## CaMg2Al2 (space group Cm)
DFT-PBE results
mean bond length between the Ca site and its 18 nearest neighbours: 3.683 angstrom